First-principles data

At the r2SCAN-L level, Ba2Mg17 [R-3m] shows a DOS within ~0.4 eV of EF of 0.519 states/eV per atom.
At the r2SCAN+D3(BJ)+SOC level, a neutral Y vacancy (V_Y) in AuSiY [P31m] (27-atom cell) shows a DOS within ~0.4 eV of EF of 0.329 states/eV per atom.
At the LDA level, a neutral O interstitial defect (O_i) in Ag7Cu [I4/mmm] (32-atom cell) shows a DOS within ~0.4 eV of EF of 0.278 states/eV per atom.
According to PBEsol, a neutral Ni vacancy (V_Ni) in CuNiSn2 [Pmma] (32-atom cell) has a DOS within ~0.4 eV of EF of 0.486 states/eV per atom.